{"formula": "NbTiN", "sg": "P4/nmm", "xc": "r2SCAN+rVV10", "calculated energy gap [eV]": 0.00}
{"formula": "tetragonal LaGaH4F2", "sg": "I4/mmm, tetragonal", "xc": "HSE", "calculated energy gap [eV]": 2.74}